Computed values

PBE0-D3(BJ) predicts that the gas-phase reaction LaCl3(C2H4) → LaCl3 + C2H4 has a shortest La-C distance to the leaving ligand in the reactant of 3.063 Å, a longest La-C distance to the leaving ligand in the reactant of 3.067 Å, a total Wiberg-Mayer bond order to the leaving ligand of 0.27, a Bader charge on the leaving ligand in the reactant of 0.06 e and an electronic dissociation energy to unrelaxed fragments of 67 kJ/mol. PBE0-D3(BJ)//ωB97X-D3(BJ) gives the gas-phase dissociative electron attachment e⁻ + GaMe2(iBu) → GaMe2⁻ + iBu (remark: not checked against measurements) a thermochemical threshold energy at 0 K of 2.09 eV. CCSD(T)//ωB97X-D3(BJ) predicts that gaseous TeH(tBu) (name: (tert-butyl)hydridotellurium) (remark: not checked against measurements) has a vertical ionization energy of 8.09 eV, an adiabatic ionization energy of 8.03 eV, an adiabatic electron affinity (the anion is in loosely held pieces) of 0.20 eV and an anion vertical detachment energy (the anion is in loosely held pieces) of 2.19 eV. r2SCAN+rVV10 gives the band of the bend of OH bonded to Si (the higher in wavenumber of 2 such; one mode per cell) at the reacting site after the step O-HfCl3* + NH3 → O-HfCl2(NH2)* + HCl (earlier: HfCl4 binds at O-H and loses Cl as HCl) on α-cristobalite SiO<sub>2</sub>(101) slab bearing 4.9 single silanols (≡Si-OH) per square nanometer of surface (1.6 nm² per periodic cell) (remark: such values missed their lab check in r2SCAN+rVV10; the product may have lower forms) a harmonic wavenumber of 1149 cm-1 and a harmonic wavenumber with D in place of H of 845 cm-1. HSE predicts that Sn<sub>Hf</sub>–V<sub>O</sub> in baddeleyite-type HfO<sub>2</sub> (most stable configuration of each charge state) (remark: not checked against measurements) has a transition level above valence band (0/-1) of 4.66 eV, a pressure coefficient of the transition level's height above the valence band (0/-1) of 33 meV/GPa and a pressure coefficient of the transition level's depth below the conduction band (0/-1) of -32 meV/GPa. ωB97M-V/C-PCM//B3LYP-D4 predicts that the aqueous-phase reaction of F⁻ with SiH<sub>2</sub>(OH)-SiH<sub>2</sub>OH (Si cluster model) that breaks the Si-Si bond (associative attack at 1 molar etchant, with 3 more water molecules included explicitly) (remark: this method missed its lab check; in ωB97M-V/SMD it lies below a neighboring minimum, so is no barrier from that side) has a Gibbs energy of the third transition state relative to the separated reactants (H transfer, 25 °C) of 42.2 kJ/mol. B2GP-PLYP-D3(BJ)//ωB97X-D3(BJ) gives the gas-phase dissociative ionization e⁻ + NbF4(NCO) → NbF4 + NCO⁺ + 2 e⁻ (remark: not checked against measurements) a thermochemical threshold energy at 0 K of 15.72 eV. LAK on r2SCAN geometries gives an O atom (neighbours Ga at 1.83 Å (which has 4 O), Zn at 1.91 Å (4 O), In at 2.13 Å (5 O); 3.3 Å from the defect) at an O vacancy holding one H (charge -1; as H on metal; the missing O was bonded to 1 Ga and 2 Zn; nearest metals Ga at 1.6 Å, Zn at 2.4 Å, Zn at 2.8 Å, Zn at 3.3 Å and Ga at 3.3 Å) in low-density a-InGaZnO<sub>4</sub> model with ρ = 5.53 g·cm⁻³ (remark: such values missed their lab check; a learned potential made the glass; metals trap two of the electrons, and in HSE06 such forms are almost never as stable as charge +1) a quadrupole coupling C_Q of ¹⁷O of 3.35 MHz and a field-gradient asymmetry η of 0.81. r²SCAN gives an Ta-terminated rock-salt TaN(111) barrier layer of 15 atomic planes between fcc Cu(111) leads (stack listed bottom to top, 13:9:13 surface unit cells, maximum strain 1.5%, twist between close-packed rows of successive crystals 14° then 14°, leads twinned) (remark: an idealized interface) a net Bader charge per area of the lower Cu of -5.0 e/nm², a net Bader charge per area of the TaN of 10.0 e/nm² and a net Bader charge per area of the upper Cu of -5.0 e/nm². rev-vdW-DF2//PBE0-D3(BJ) predicts that the gas-phase reaction (CH3)3CNH2 → CH3C(CH3)NH2 + CH3 has a reaction enthalpy at 298 K of 323.4 kJ/mol. r²SCAN gives Cr<sub>Nb</sub> in B-Nb<sub>2</sub>O<sub>5</sub> a distance from the Cr atom to its nearest neighbour, O (charge +1) of 1.61 Å, a displacement of the Cr atom from the lattice site (charge +1) of 0.02 Å, a distance from the Cr atom to its nearest neighbour, O (charge 0) of 1.60 Å, a displacement of the Cr atom from the lattice site (charge 0) of 0.10 Å, a distance from the Cr atom to its nearest neighbour, O (charge -2) of 1.89 Å and a displacement of the Cr atom from the lattice site (charge -2) of 0.19 Å. DFT-LDA gives AlN (wurtzite), Mg content 16.7% and Ti content 16.7% of cation sites ((0001) film, -3% epitaxial strain, one Al<sub>32</sub>Mg<sub>8</sub>Ti<sub>8</sub>N<sub>48</sub> SQS supercell) (remark: not checked against measurements) a static permittivity perpendicular to c (at fixed strain) of 9.47 and a static permittivity along c (at fixed strain) of 11.15.